formula & space group & system & theory & remark & result \\
\hline
the gas-phase dissociative electron attachment e⁻ + CF3CHO → CF3 + HCO⁻ & - & parent molecule: trifluoroacetaldehyde & CCSD(T)//ωB97X-D3(BJ) & not checked against measurements & thermochemical threshold energy at 0 K 3.22 eV \\
CCHCHCCHC(ads) → CCHCHC(ads) + CHC(ads) on C54-phase TiSi₂(111) with Si termination & - & - & harmonic transition-state theory on optB88-vdW//rev-vdW-DF2 & the same calculation in rev-vdW-DF2 missed its lab check on barriers; the surface itself rearranges & log10 of the forward rate constant in s⁻¹ (200 °C) -4.7; log10 of the forward rate constant in s⁻¹ (300 °C) -1.4; log10 of the forward rate constant in s⁻¹ (400 °C) 0.8; log10 of the backward rate constant in s⁻¹ (300 °C, per site at unit coverages) 3.9 \\
isolated Cu adatom on W(110) with 25% Al in the top layer & - & - & r2SCAN+rVV10 & not checked against measurements; the added element's arrangement is assumed & hopping diffusion barrier in the easiest direction 0.501 eV \\
gas-phase dissociative electron attachment e⁻ + Zn(OSiMe3) → Zn + OSiMe3⁻ & - & - & PBE0-D3(BJ)//ωB97X-D3(BJ) & not checked against measurements & thermochemical threshold energy at 0 K -0.80 eV \\
InP (indium phosphide) & F4̄3m, cubic & decohesion between adjacent (110) planes, cut between atomic planes 2.09 Å apart, with In and P outermost on both sides & HSE06 on r2SCAN geometries & not checked against measurements & relaxed work of separation (both faces together, in the 1×1 cell) 1.363 J/m² \\
reaction Zr(CH3NCH2)(N(CH3)2)* → Zr(N(CH3)2)* + CH3NCH2* on Si-terminated ZrSi2(021) (axes c < a < b) & - & - & RPBE//rev-vdW-DF2 & the saddle has no imaginary mode on a rigid slab & activation barrier from the adsorbed reactant 1.01 eV \\
amorphous HfO₂ with 6.7 OH/nm² & - & reaction O-H* + Hf(MeCp)2Me2 → O-Hf(MeCp)Me2* + MeCpH (Hf(MeCp)2Me2 = dimethylbis(methylcyclopentadienyl)hafnium), 1.19 nm² cell & r2SCAN+rVV10 & one patch of a glass that a learned potential made & length of the new Hf-O bond in the product 1.91 Å \\
amorphous Al₂O₃ with 7.2 OH/nm² & - & MoOF4 adsorbed on a full inhibitor layer of aniline (bound by aniline + OH* → C6H6N* + H2O; 4.5 per nm²), 1.11 nm² cell & transition-state theory on optB88-vdW//r2SCAN+rVV10 & not checked against measurements; one patch of a glass that a learned potential made; the slab has a lower form; with estimated vibrations & log10 of the rate constant of molecular desorption in s⁻¹ (250 °C) 12.1; log10 of the rate constant of molecular desorption in s⁻¹ (400 °C) 12.9 \\
F on O's site in amorphous In-Zn oxide (In:Zn = 1:1) & - & Fermi level at the conduction band minimum, against ½F2 and ½O2 & hybrid DFT (HSE06) & a learned potential made the glass; not checked against measurements; some sites trap no further electrons & standard deviation over sites of the formation energy (charge +1) 0.24 eV \\
W at the Σ5 (210)[001] symmetric tilt grain boundary in fcc Cu & - & substituting for Cu, 7.0 solute atoms per nm² & r2SCAN + Landauer transport & this method missed its lab check on pure metals' clean boundaries; may not be converged & specific resistance added to the clean boundary's 0.957 fΩ m²; specific resistance 1.10 fΩ m²; mean electron reflection probability 56.0 %; Landauer conductance per area 0.5098 ×10¹⁵ S/m² \\
otherwise H-covered Si(001) with a (2×1) reconstruction & - & reaction Si2H6(g) → Si2H5* + H* (dissociative adsorption) at neighbouring atoms of two dimers in one row (bare Si and bare Si), 2.36 nm² cell & r2SCAN+rVV10 & - & length of the new Si-Si bond in the product 2.35 Å; length of the new H-Si bond in the product 1.49 Å \\
TS of the TiCl₃ + HCl abstraction channel in the gas-phase reaction of H atoms with TiCl₄ & - & doublet path & ωB97X-D3(BJ) & - & Ti-Cl distance (breaking bond) 2.18 Å; Ti-Cl Mayer bond order (breaking bond) 1.06; H-Cl distance (forming bond) 1.83 Å; H-Cl Mayer bond order (forming bond) 0.24 \\
Ta₂La₃N₆ & I4/mmm, tetragonal & r2SCAN structure & HSE06 + Boltzmann transport with a constant mean free path & not checked against measurements & transverse orbital magnetoresistance Δρ/ρ (averaged over three axes, with field times mean free path at 100 T nm) 0.53 %; transverse orbital magnetoresistance Δρ/ρ (averaged over three axes, with field times mean free path at 1000 T nm) 30 %; longitudinal orbital magnetoresistance Δρ/ρ (averaged over three axes, with field times mean free path at 100 T nm) 0.20 %; longitudinal orbital magnetoresistance Δρ/ρ (averaged over three axes, with field times mean free path at 1000 T nm) 10 % \\
gas-phase addition of BH₃ to MoOF₄ to form MoH(BH₂O)F₄ & - & - & transition-state theory with Eckart tunneling on PW6B95-D3(BJ)//ωB97X-D3(BJ) & not checked against measurements; may be far slower at low pressure & log10 of the rate constant in cm³ molecule⁻¹ s⁻¹ (100 °C, high-pressure limit) -16.2; log10 of the rate constant in cm³ molecule⁻¹ s⁻¹ (200 °C, high-pressure limit) -15.5; log10 of the rate constant in cm³ molecule⁻¹ s⁻¹ (300 °C, high-pressure limit) -15.0; log10 of the rate constant in cm³ molecule⁻¹ s⁻¹ (400 °C, high-pressure limit) -14.7 \\
β-Si₃N₄(0001) slab terminated by 6.0 NH₂ and 6.0 NH per square nanometer of surface & - & N atom (in Cl4H2NSi2; bonded to 2 H and Si; donating an H bond to N) of the adsorbed product of the step N-Si(SiCl3)Cl2* + NH3 → N-Si(SiCl3)Cl(NH2)* + HCl (earlier: Si2Cl6 binds at N-H and loses Cl as HCl; SiCl3 = trichlorosilyl), coverage 0.67 per nm² & PBEsol ΔSCF on r2SCAN+rVV10 geometries & not checked against measurements; the product may have lower forms & core-level N 1s binding-energy shift (relative to N bonded to 3 H in gaseous NH3) -3.04 eV \\
InGaZnO₄ (amorphous, low density, 5.24 g/cm³) & - & O atom (neighbours Ga at 1.83 Å (which has 4 O), In at 2.18 Å (5 O), In at 2.19 Å (5 O); 2.42 Å from the defect) at interstitial H (charge 0; as H on metal; nearest metals In at 2.3 Å, Ga at 3.1 Å, In at 3.1 Å, Zn at 3.2 Å and In at 3.2 Å) & DFT (r2SCAN) & a learned potential made the glass; this form is never the stable one in HSE06 & net s spin on the atom (in its PAW sphere) 0.003 electrons; net p spin on the atom (in its PAW sphere) 0.085 electrons \\